DFT results

Compound & Space group & Functional & Remark & Result \\
\hline
CdHgZn₄Te₆ & P3m1, No. 156 & WC & - & calculated bandgap energy 0.27 eV \\
Ca₄BiTe₂Br & Cmme, No. 67 & LDA & doubtful: it includes the strain energy of another functional's geometry & ΔE vs. I4/mmm order 16.04 meV per atom \\